Crystal; Symmetry; Theory; εs
CaBaH2O2At2; Cm, no. 8; r2SCAN+D3(BJ); 8.3
Rb2HOCl; P21/m, no. 11; DFT-r2SCAN; 6.0